Computed values

Rh6Cu3Sn2Si (Immm) by r2SCAN => density 10.72 g/cm³, mean distance to the nearest neighbour 2.548 Å, lattice constant a 4.262 Å, lattice constant b 6.120 Å, lattice constant c 12.75 Å, mean distance from Si to its 8 nearest neighbours 2.512 Å